{"formula": "InGaZnO4 with an amorphous structure", "case": "O atom (neighbours Ga at 1.82 Å (which has 4 O), In at 2.10 Å (4 O), In at 2.11 Å (6 O)), quenched sample no. 7, free of defects, convolved with a 1 eV broadening function, energies calibrated on the observed peak of ZnO", "xc": "LAK with a full core hole on r2SCAN geometries", "remark": "not checked against measurements; a learned potential made the glass", "X-ray absorption cross-section σ at O K-edge peak 1 of 3 [Mb]": 0.90, "O K-edge XAS intensity at the top of peak 2 of 3 (as a cross section) [Mb]": 0.96, "O K-edge NEXAFS cross section at the 3rd of 3 maxima [Mb]": 0.32}
{"formula": "amorphous In-Ga-Zn-O (In:Ga:Zn = 1:3:2)", "case": "O atom (neighbours Ga at 1.85 Å (which has 4 O), Zn at 1.90 Å (4 O), Ga at 2.09 Å (5 O); 3.48 Å from the defect) at an O vacancy (charge +2; the missing O was bonded to 3 Ga; nearest metals Ga at 1.7 Å, Ga at 1.9 Å, Zn at 3.1 Å, Zn at 3.3 Å and Ga at 3.4 Å), broadened by 1 eV, energy scale aligned to the experimental peak of ZnO", "xc": "LAK with a full core hole on r2SCAN geometries", "remark": "not checked against measurements; a learned potential made the glass; includes a lasting rearrangement of the glass", "X-ray absorption cross-section σ at O K-edge peak 1 of 4 [Mb]": 0.97, "O K-edge XAS intensity at the top of peak 2 of 4 (as a cross section) [Mb]": 0.88, "O K-edge NEXAFS cross section at the 3rd of 4 maxima [Mb]": 0.99, "maximum cross-section of the 4th of 4 peaks in the O K-edge absorption spectrum [Mb]": 0.40}
{"formula": "amorphous In-Ga-Zn-O (In:Ga:Zn = 1:2:1)", "case": "mean spectrum of 8 random O atoms, quenched sample no. 1, free of defects, convolved with a 1 eV broadening function, energies calibrated on the observed peak of ZnO", "xc": "LAK with a full core hole on r2SCAN geometries", "remark": "not checked against measurements; a learned potential made the glass", "O K-edge XANES peak cross-section (only peak) [Mb]": 0.96}
{"formula": "amorphous In-Ga-Zn oxide (In:Ga:Zn = 3:1:2)", "case": "O atom (neighbours Ga at 1.82 Å (which has 4 O), Ga at 1.84 Å (4 O), In at 2.27 Å (6 O)), defect-free, quenched sample 4, 1 eV broadening, energy scale calibrated to ZnO's measured peak", "xc": "LAK with a full core hole on r2SCAN geometries", "remark": "not checked against measurements; a learned potential made the glass", "X-ray absorption cross-section σ at O K-edge peak 1 of 2 [Mb]": 1.34, "O K-edge XAS intensity at the top of peak 2 of 2 (as a cross section) [Mb]": 0.48}
{"formula": "a-InZnO (In:Zn = 1:3)", "case": "O atom (of a hydroxyl; neighbours Zn at 1.97 Å (which has 4 O), Zn at 2.07 Å (4 O), Zn at 2.15 Å (4 O); H at 1.006 Å; 1.01 Å from the defect) at interstitial H (charge +1; as a hydroxyl; nearest metals Zn at 2.4 Å, Zn at 2.5 Å, Zn at 2.6 Å, In at 2.7 Å and Zn at 2.8 Å), broadened by 1 eV, energy scale aligned to the experimental peak of ZnO", "xc": "r2SCAN with half a core hole", "remark": "not checked against measurements; a learned potential made the glass; includes a lasting rearrangement of the glass", "O K-edge XANES peak cross-section (only peak) [Mb]": 1.49}
{"formula": "amorphous In-Ga-Zn-O (In:Ga:Zn = 1:1:2)", "case": "O atom (neighbours Ga at 1.82 Å (which has 4 O), Zn at 1.94 Å (4 O), In at 2.10 Å (5 O)), quenched sample no. 2, free of defects, convolved with a 1 eV broadening function, energies calibrated on the observed peak of ZnO", "xc": "r2SCAN with a full core hole", "remark": "not checked against measurements; a learned potential made the glass", "X-ray absorption cross-section σ at O K-edge peak 1 of 2 [Mb]": 1.00, "O K-edge XAS intensity at the top of peak 2 of 2 (as a cross section) [Mb]": 0.54}
{"formula": "amorphous In-Ga-Zn-O (In:Ga:Zn = 10:1:1)", "case": "O atom (neighbours Ga at 1.88 Å (which has 4 O), In at 2.05 Å (5 O), Zn at 2.18 Å (5 O), In at 2.22 Å (6 O)), quenched sample no. 4, free of defects, convolved with a 1 eV broadening function, energies calibrated on the observed peak of ZnO", "xc": "r2SCAN with a full core hole", "remark": "not checked against measurements; a learned potential made the glass", "O K-edge XANES peak cross-section (only peak) [Mb]": 1.01}
{"formula": "amorphous In-Ga-Zn-O (In:Ga:Zn = 4:1:1)", "case": "O atom (neighbours Ga at 1.80 Å (which has 4 O), Zn at 1.97 Å (4 O), In at 2.13 Å (6 O)), quenched sample no. 1, free of defects, convolved with a 1 eV broadening function, energies calibrated on the observed peak of ZnO", "xc": "LAK with a full core hole on r2SCAN geometries", "remark": "not checked against measurements; a learned potential made the glass", "X-ray absorption cross-section σ at O K-edge peak 1 of 2 [Mb]": 1.08, "O K-edge XAS intensity at the top of peak 2 of 2 (as a cross section) [Mb]": 0.80}
{"formula": "amorphous In-Ga-Zn-O (In:Ga:Zn = 1:1:4)", "case": "O atom (neighbours Zn at 2.01 Å (which has 4 O), In at 2.15 Å (5 O), In at 2.16 Å (6 O), Zn at 2.18 Å (5 O)), quenched sample no. 2, free of defects, convolved with a 1 eV broadening function, energies calibrated on the observed peak of ZnO", "xc": "r2SCAN with a full core hole", "remark": "not checked against measurements; a learned potential made the glass", "X-ray absorption cross-section σ at O K-edge peak 1 of 4 [Mb]": 0.85, "O K-edge XAS intensity at the top of peak 2 of 4 (as a cross section) [Mb]": 0.77, "O K-edge NEXAFS cross section at the 3rd of 4 maxima [Mb]": 0.63, "maximum cross-section of the 4th of 4 peaks in the O K-edge absorption spectrum [Mb]": 0.38}
{"formula": "amorphous In-Ga-Zn oxide (In:Ga:Zn = 2:1:1)", "case": "O atom (neighbours In at 2.07 Å (which has 5 O), In at 2.15 Å (6 O), In at 2.17 Å (5 O)), defect-free, quenched sample 2, 1 eV broadening, energy scale calibrated to ZnO's measured peak", "xc": "r2SCAN with a full core hole", "remark": "not checked against measurements; a learned potential made the glass", "X-ray absorption cross-section σ at O K-edge peak 1 of 3 [Mb]": 0.91, "O K-edge XAS intensity at the top of peak 2 of 3 (as a cross section) [Mb]": 0.81, "O K-edge NEXAFS cross section at the 3rd of 3 maxima [Mb]": 0.40}
{"formula": "amorphous In-Ga-Zn-O (In:Ga:Zn = 5:1:3)", "case": "O atom (neighbours In at 2.10 Å (which has 5 O), In at 2.11 Å (6 O), In at 2.15 Å (6 O)), quenched sample no. 1, free of defects, convolved with a 1 eV broadening function, energies calibrated on the observed peak of ZnO", "xc": "r2SCAN with a full core hole", "remark": "not checked against measurements; a learned potential made the glass", "X-ray absorption cross-section σ at O K-edge peak 1 of 4 [Mb]": 0.93, "O K-edge XAS intensity at the top of peak 2 of 4 (as a cross section) [Mb]": 0.76, "O K-edge NEXAFS cross section at the 3rd of 4 maxima [Mb]": 0.86, "maximum cross-section of the 4th of 4 peaks in the O K-edge absorption spectrum [Mb]": 0.41}
{"formula": "a-InZnO (In:Zn = 1:1)", "case": "O atom (neighbours Zn at 1.98 Å (which has 4 O), Zn at 2.00 Å (4 O), Zn at 2.06 Å (4 O), In at 2.17 Å (5 O); 2.73 Å from the defect) at an O vacancy (charge 0; the missing O was bonded to 3 In; nearest metals In at 1.8 Å, In at 1.9 Å, In at 2.7 Å, Zn at 3.0 Å and Zn at 3.3 Å), broadened by 1 eV, energy scale aligned to the experimental peak of ZnO", "xc": "LAK with a full core hole on r2SCAN geometries", "remark": "not checked against measurements; a learned potential made the glass", "X-ray absorption cross-section σ at O K-edge peak 1 of 5 [Mb]": 0.92, "O K-edge XAS intensity at the top of peak 2 of 5 (as a cross section) [Mb]": 1.02, "O K-edge NEXAFS cross section at the 3rd of 5 maxima [Mb]": 0.68, "maximum cross-section of the 4th of 5 peaks in the O K-edge absorption spectrum [Mb]": 0.40, "maximum cross-section of the 5th of 5 peaks in the O K-edge absorption spectrum [Mb]": 0.42}
{"formula": "amorphous In-Ga-Zn-O (In:Ga:Zn = 3:1:1)", "case": "O atom (neighbours Ga at 1.84 Å (which has 4 O), Zn at 1.97 Å (4 O), In at 2.21 Å (6 O)), quenched sample no. 3, free of defects, convolved with a 1 eV broadening function, energies calibrated on the observed peak of ZnO", "xc": "r2SCAN with half a core hole", "remark": "not checked against measurements; a learned potential made the glass", "X-ray absorption cross-section σ at O K-edge peak 1 of 3 [Mb]": 1.03, "O K-edge XAS intensity at the top of peak 2 of 3 (as a cross section) [Mb]": 0.88, "O K-edge NEXAFS cross section at the 3rd of 3 maxima [Mb]": 0.77}
{"formula": "Ga2O3 with an amorphous structure", "case": "O atom (neighbours Ga at 1.85 Å (which has 4 O), Ga at 1.87 Å (5 O), Ga at 1.90 Å (5 O)), quenched sample no. 4, free of defects, convolved with a 1 eV broadening function, energies calibrated on the observed peak of ZnO", "xc": "r2SCAN with half a core hole", "remark": "not checked against measurements; a learned potential made the glass", "X-ray absorption cross-section σ at O K-edge peak 1 of 2 [Mb]": 1.16, "O K-edge XAS intensity at the top of peak 2 of 2 (as a cross section) [Mb]": 0.92}
{"formula": "In2O3 with an amorphous structure", "case": "O atom (of a hydroxyl; neighbours In at 2.18 Å (which has 6 O), In at 2.23 Å (5 O), In at 2.36 Å (6 O); H at 0.984 Å; 0.98 Å from the defect) at interstitial H (charge +1; as a hydroxyl; nearest metals In at 2.5 Å, In at 2.6 Å, In at 2.9 Å, In at 3.1 Å and In at 3.3 Å), broadened by 1 eV, energy scale aligned to the experimental peak of ZnO", "xc": "LAK with a full core hole on r2SCAN geometries", "remark": "not checked against measurements; a learned potential made the glass; the structure isn't a minimum in HSE06", "X-ray absorption cross-section σ at O K-edge peak 1 of 2 [Mb]": 1.27, "O K-edge XAS intensity at the top of peak 2 of 2 (as a cross section) [Mb]": 1.13}
{"formula": "amorphous In-Ga-Zn-O (In:Ga:Zn = 2:1:2)", "case": "O atom (neighbours In at 2.05 Å (which has 5 O), In at 2.08 Å (5 O), In at 2.15 Å (6 O)), quenched sample no. 3, free of defects, convolved with a 1 eV broadening function, energies calibrated on the observed peak of ZnO", "xc": "LAK with a full core hole on r2SCAN geometries", "remark": "not checked against measurements; a learned potential made the glass", "X-ray absorption cross-section σ at O K-edge peak 1 of 3 [Mb]": 0.77, "O K-edge XAS intensity at the top of peak 2 of 3 (as a cross section) [Mb]": 0.80, "O K-edge NEXAFS cross section at the 3rd of 3 maxima [Mb]": 0.49}